{"formula": "Fe5RuAl6", "sg": "P2/m", "xc": "DFT (r2SCAN)", "avg. Bader charge (Fe) [e]": -1.43, "avg. Bader charge (Ru) [e]": -3.24, "avg. Bader charge (Al) [e]": 1.73}
{"formula": "La4Ag3Au", "sg": "P4/mmm", "xc": "DFT (r2SCAN)", "avg. Bader charge (La) [e]": 1.37, "avg. Bader charge (Ag) [e]": -1.29, "avg. Bader charge (Au) [e]": -1.60}
{"formula": "Mo2Ru3Ga", "sg": "P4/mmm", "xc": "DFT (r2SCAN)", "avg. Bader charge (Mo) [e]": 0.68, "avg. Bader charge (Ru) [e]": -0.61, "avg. Bader charge (Ga) [e]": 0.47}
{"formula": "Na2HfCl6", "sg": "R-3", "xc": "r2SCAN+rVV10", "avg. Bader charge (Na) [e]": 0.88, "avg. Bader charge (Hf) [e]": 2.51, "avg. Bader charge (Cl) [e]": -0.71}
{"formula": "YScPt2Sb2", "sg": "Pm", "xc": "DFT (r2SCAN)", "avg. Bader charge (Y) [e]": 1.75, "avg. Bader charge (Sc) [e]": 1.66, "avg. Bader charge (Pt) [e]": -1.54, "avg. Bader charge (Sb) [e]": -0.17}
{"formula": "Al4GeS7", "sg": "Pmn2_1", "xc": "DFT (r2SCAN)", "avg. Bader charge (Al) [e]": 2.35, "avg. Bader charge (Ge) [e]": 1.02, "avg. Bader charge (S) [e]": -1.49}
{"formula": "CaCoN", "sg": "P4_2/mmc", "xc": "DFT (r2SCAN)", "avg. Bader charge (Ca) [e]": 1.43, "avg. Bader charge (Co) [e]": 0.17, "avg. Bader charge (N) [e]": -1.60}
{"formula": "La2Co3RuSi4", "sg": "P-4m2", "xc": "DFT (r2SCAN)", "avg. Bader charge (La) [e]": 1.54, "avg. Bader charge (Co) [e]": -0.50, "avg. Bader charge (Ru) [e]": -1.27, "avg. Bader charge (Si) [e]": -0.08}
{"formula": "VMoB3", "sg": "Cmcm", "xc": "DFT (r2SCAN)", "avg. Bader charge (V) [e]": 1.32, "avg. Bader charge (Mo) [e]": 0.71, "avg. Bader charge (B) [e]": -0.68}
{"formula": "K2UZrS6", "sg": "P2_1/c", "xc": "r2SCAN+rVV10", "avg. Bader charge (K) [e]": 0.84, "avg. Bader charge (U) [e]": 2.20, "avg. Bader charge (Zr) [e]": 2.20, "avg. Bader charge (S) [e]": -1.01}
{"formula": "LaRhAl", "sg": "Pnma", "xc": "DFT (r2SCAN)", "avg. Bader charge (La) [e]": 1.30, "avg. Bader charge (Rh) [e]": -2.23, "avg. Bader charge (Al) [e]": 0.93}
{"formula": "LiEuAsS3", "sg": "P21/c", "xc": "DFT (r2SCAN)", "avg. Bader charge (Li) [e]": 0.90, "avg. Bader charge (Eu) [e]": 1.54, "avg. Bader charge (As) [e]": 0.76, "avg. Bader charge (S) [e]": -1.07}
{"formula": "C10H8BrNO2", "sg": "P-1", "xc": "r2SCAN+rVV10", "avg. Bader charge (C) [e]": 0.24, "avg. Bader charge (H) [e]": 0.20, "avg. Bader charge (O) [e]": -1.25, "avg. Bader charge (N) [e]": -1.34, "avg. Bader charge (Br) [e]": -0.13}
{"formula": "LaCu4AsP2", "sg": "P4/nmm", "xc": "DFT (r2SCAN)", "avg. Bader charge (La) [e]": 1.56, "avg. Bader charge (Cu) [e]": 0.19, "avg. Bader charge (As) [e]": -0.71, "avg. Bader charge (P) [e]": -0.80}
{"formula": "PdPtZn", "sg": "Cm", "xc": "DFT (r2SCAN)", "avg. Bader charge (Pd) [e]": -0.17, "avg. Bader charge (Pt) [e]": -0.45, "avg. Bader charge (Zn) [e]": 0.63}
{"formula": "CaSO4", "sg": "Pmn2_1", "xc": "DFT (r2SCAN)", "avg. Bader charge (Ca) [e]": 1.70, "avg. Bader charge (S) [e]": 4.09, "avg. Bader charge (O) [e]": -1.45}
{"formula": "FeZnSb6", "sg": "C2/m", "xc": "r2SCAN+rVV10", "avg. Bader charge (Fe) [e]": -0.03, "avg. Bader charge (Zn) [e]": 0.23, "avg. Bader charge (Sb) [e]": -0.03}
{"formula": "Pt8Al", "sg": "I4/mmm", "xc": "DFT (r2SCAN)", "avg. Bader charge (Pt) [e]": -0.28, "avg. Bader charge (Al) [e]": 2.26}
{"formula": "HfZnIn", "sg": "P-6m2", "xc": "DFT (r2SCAN)", "avg. Bader charge (Hf) [e]": 1.13, "avg. Bader charge (Zn) [e]": -0.48, "avg. Bader charge (In) [e]": -0.65}
{"formula": "UPTe", "sg": "I4/mmm", "xc": "DFT (r2SCAN)", "avg. Bader charge (U) [e]": 1.69, "avg. Bader charge (P) [e]": -0.82, "avg. Bader charge (Te) [e]": -0.87}
{"formula": "LaNbO3(TeO3)", "sg": "P-1", "xc": "DFT (r2SCAN)", "avg. Bader charge (La) [e]": 2.26, "avg. Bader charge (Nb) [e]": 2.82, "avg. Bader charge (Te) [e]": 2.39, "avg. Bader charge (O) [e]": -1.25}
{"formula": "Zr2AlC", "sg": "R-3m", "xc": "DFT (r2SCAN)", "avg. Bader charge (Zr) [e]": 1.58, "avg. Bader charge (Al) [e]": -0.99, "avg. Bader charge (C) [e]": -2.17}
{"formula": "Ag2PbGeS4", "sg": "Ama2", "xc": "DFT (r2SCAN)", "avg. Bader charge (Ag) [e]": 0.41, "avg. Bader charge (Pb) [e]": 1.15, "avg. Bader charge (Ge) [e]": 1.42, "avg. Bader charge (S) [e]": -0.84}
{"formula": "Nd4MnOSe6", "sg": "P6_3mc", "xc": "DFT (r2SCAN)", "avg. Bader charge (Nd) [e]": 1.94, "avg. Bader charge (Mn) [e]": 1.12, "avg. Bader charge (O) [e]": -1.41, "avg. Bader charge (Se) [e]": -1.25}